{"compound": "fluorinated wurtzite-phase ZnO(10-10) in a rearranged configuration carrying F, with O atoms replaced at an areal density of 2.2 nm⁻², each by 2 F", "system": "cell area 1.34 nm²", "method": "r²SCAN+rVV10", "remark": "a rebuilt layer, which a real surface needn't reach; from a provisional projection", "avg. F-Zn ICOHP (added F bonded to 3 Zn, ≥1 of them over 0.6 Å above it) [eV]": -1.11, "F–Zn bond order ⟨ICOBI⟩ for added F with 3-fold Zn coordination and at least one bonded Zn more than 0.6 Å above it": 0.12}